First-principles data

DFT (r2SCAN) run on bcc W(110)/W(110) interface with 7 × 10¹⁴ H atoms/cm² between the two sides, bottom-to-top order, close-packed directions parallel (remark: this method missed its lab check; an idealized interface) finished: work of separation (at the weakest cut) = 5.79 J/m²
DFT (PBEsol) run on C11b MoSi2(110)/N/C11b MoSi2(110) junction with 11.3 N atoms/nm², bottom-to-top order, close-packed directions parallel (remark: the same calculation in r2SCAN missed its lab check; an idealized interface; the parted faces rebuild; a lower structure may exist) finished: work of separation (at the weakest cut) = 2.26 J/m²
DFT (r2SCAN) run on the fcc Ir(111) / 6.9 F atoms per nm² / fcc Ir(111) junction, listed from the bottom up, close-packed rows parallel, the two leads aligned (remark: this method missed its lab check; an idealized interface; a lower structure may exist) finished: work of separation (at the weakest cut) = 2.55 J/m²
RPBE run on Σ17 (223)[1-10] symmetric tilt grain boundary in CsCl-type NiAl (remark: not checked against measurements; the cut leaves faces that lie above the crystal's plain ones; may depend on the cell's size) finished: work of separation = 2.98 J/m²
DFT (r2SCAN) run on Σ13 [-111](431) symmetric tilt boundary in CsCl-type RhAl (remark: not checked against measurements) finished: work of separation = 2.87 J/m²
RPBE run on (1 1 -2 10)[1-100] STGB in hcp Ru (remark: not checked against measurements) finished: work of separation = 3.67 J/m²
DFT (PBEsol) run on Σ = 3 asymmetrical [1-10] tilt boundary (552)/(112) in b.c.c. molybdenum (remark: not checked against measurements) finished: work of separation = 4.76 J/m²
RPBE run on Σ5 (310)[001] symmetric tilt grain boundary in rock-salt TaC (remark: not checked against measurements) finished: work of separation = 1.97 J/m²
DFT (r2SCAN) run on (133) twin interface in TiSi2 (C54 structure), axis convention a < b < c (shortest to longest) (remark: not checked against measurements) finished: work of separation = 3.48 J/m²
DFT (r2SCAN) run on the Σ3 (44-5)/(-2-27)[1-10] asymmetric tilt grain boundary in CsCl-type RuAl (remark: not checked against measurements) finished: work of separation = 4.58 J/m²
DFT (PBEsol) run on (012) twin in MnP-type NiSi (remark: not checked against measurements; the cut leaves faces that lie above the crystal's plain ones) finished: work of separation = 3.27 J/m²
DFT (r2SCAN) run on Σ67 (337)[1-10] symmetric tilt grain boundary in rock-salt TiC (remark: not checked against measurements) finished: work of separation = 4.30 J/m²
DFT (r2SCAN) run on Σ53 (720)[001] symmetric tilt grain boundary in fcc Cu (remark: not checked against measurements) finished: work of separation = 2.79 J/m²
DFT (r2SCAN) run on fcc Rh(111)/H/fcc Rh(111) junction with 7.1 H atoms per nm², aligned leads with parallel close-packed rows, layers given bottom to top (remark: this method missed its lab check; an idealized interface; it has moments that may be an artifact) finished: work of separation (at the weakest cut) = 3.52 J/m²
hybrid DFT (HSE06) run on Σ29 (423)[11-2] symmetric tilt grain boundary in diamond-cubic Ge (remark: not checked against measurements; a lower structure may exist; the work of separation may be too high; may not be converged; may depend on the cell's size) finished: work of separation = 1.74 J/m²
DFT (PBEsol) run on Σ7 (321)[-111] symmetric tilt grain boundary in fluorite NiSi2 (remark: not checked against measurements) finished: work of separation = 2.02 J/m²